With DD-RSH-CAM, we obtain for a Ni interstitial in alpha-GeTe [R3m, rhombohedral] (remark: a lower state may be missing; a further charge may be stable; this method missed its lab check) a q_min (lowest stable charge state) of 0.00 e.

With harmonic transition-state theory on r2SCAN+rVV10//rev-vdW-DF2, we obtain for the reaction SiF* → F* + Si* on Mo/Si-terminated tetragonal MoSi2(110) (remark: the same calculation in rev-vdW-DF2 missed its lab check on barriers) a log₁₀ of the forward rate constant k_f (s⁻¹) at 200 °C of 3.2, a log₁₀ of the forward rate constant k_f (s⁻¹) at 300 °C of 4.9, a log₁₀ of the forward rate constant k_f (s⁻¹) at 400 °C of 6.0 and a log10 of the backward rate constant in site⁻¹ s⁻¹ at 300 °C and unit coverages of 6.6.

Calculations on *AlCl2 → *AlCl + *Cl over Mo(321) with r2SCAN+rVV10//rev-vdW-DF2 (remark: the same calculation in rev-vdW-DF2 missed its lab check) yield an activation energy (E_a) relative to the adsorbed reactant state of 0.10 eV.

With r2SCAN meta-GGA, we obtain for an In atom (with a share of the trapped electrons; neighbours O at 2.14, 2.15 and 2.24 Å; nearest metal Zn at 2.52 Å; 1.83 Å from the defect) at an O vacancy holding one H (charge -1; as H on metal; the missing O was bonded to 1 In, 1 Ga and 1 Zn; nearest metals Zn at 1.8 Å, In at 1.8 Å, In at 2.8 Å, In at 2.9 Å and Ga at 3.1 Å) in amorphous In-Ga-Zn oxide (In:Ga:Zn = 4:2:3) (remark: such values missed their lab check, which had only other elements; a learned potential made the glass; metals trap two of the electrons, and in HSE06 such forms are almost never as stable as charge +1) a ¹¹⁵In NMR quadrupolar coupling parameter C_Q of -454 MHz and a quadrupolar asymmetry parameter η_Q of 0.34.

With r2SCAN meta-GGA, we obtain for a Zn atom (bonded to 4 O and 1 H; to 4 O without the defect; 1.84 Å from the defect) at an O vacancy holding one H (charge -1; as H on metal; the missing O was bonded to 2 Ga and 2 Zn; nearest metals Zn at 1.3 Å, Zn at 1.6 Å, Ga at 2.3 Å, In at 2.8 Å and Ga at 3.2 Å) in a-InGaZnO4 (cooling rate 3 K/ps) (remark: such values missed their lab check; a learned potential made the glass; it may ionize in a larger cell; metals trap two of the electrons, and in HSE06 such forms are almost never as stable as charge +1) a nuclear quadrupole coupling constant C_Q of ⁶⁷Zn of -10.1 MHz and a quadrupolar asymmetry parameter η_Q of 0.50.

With PBE0-D3(BJ)/SMD//B3LYP-D4, we obtain for Ge-Ge bond cleavage in GeF3-GeH3 (a cluster model of germanium) by HF2⁻ in aqueous solution (3 further explicit waters, etchant at 1 mol/L, associative path) (remark: this method missed its lab check; no saddle was found, so a constrained structure stands in for it) a free energy of the Ge–F bond-forming transition state TS1 relative to the isolated reactants at 25 °C of 36.1 kJ mol⁻¹.

With r2SCAN-D4/SMD//B3LYP-D4 with no outer waters and a literature proton hydration energy, we obtain for the aqueous equilibrium [MoO2(HPO4)(OH)(H2O)2]⁻ ⇌ [MoO2(PO4)(OH)(H2O)]²⁻ + H2O + H⁺ (ligand, in any protonation state: phosphate) (remark: the same calculation in ωB97M-V/SMD missed its lab check; the method's mean absolute error on like measurements is 4.0 log units) a −log K_a at 25 °C of 5.0.

With r2SCAN+rVV10, we obtain for a C atom (in CH2O; bonded to 2 H and O, and to O of the surface) of reacted HCHO (turned into CH3O2 (with OH from the slab, on Si)) on α-cristobalite SiO2(101) with 4.9 single silanols per nm² (coverage 0.61 per nm²) (remark: other products may be lower) a shortest C–H bond length of 1.09 Å, a maximum C–H bond length of 1.10 Å, a length of the C–O bond of 1.41 Å, a C(adsorbate)-O(surface) bond distance of 1.40 Å and a vertical offset Δz from the highest non-H atom of the pre-adsorption surface of 0.9 Å.